First-principles data

Within MACE-MPA-0 (machine-learned potential), SnSiO4 (space group P21) (ε_biax = -0.8% in the (100) plane) is found to have an energy relative to the unstrained cell of 0.344 meV/atom and a mean in-plane stress, positive in tension of -0.370 GPa.

In5Sb3As2 (space group I-4m2) (ε_biax = -0.75% in the (001) plane) was studied in vdW-DF2 (remark: doubtful), where its energy relative to the unstrained cell equals 0.575 meV/atom.

Within PET-OMAD-S+D3(BJ) (machine-learned potential), RbCdSb (space group P4/nmm) is found to have a lowest optical phonon at the zone centre (negative if imaginary) of 39.24 cm⁻¹.

InAlAsSb (space group Pmm2) (lattice fixed to that of InGaAsSb) was studied in HSE06, where its calculated smallest direct gap equals 0.643 eV.